Within DD-PBE0 on HSE06 geometries, a substitutional C impurity at the O site next to a substitutional Ga impurity at the Al site in corundum (aluminum oxide) (charge state 0, total spin 1, approximate point group C1) is found to have a spin population summed over all Al atoms of 0.17 electrons, a spin population summed over all C atoms of 1.44 electrons, a spin population summed over all Ga atoms of 0.02 electrons and a spin population summed over all O atoms of 0.36 electrons.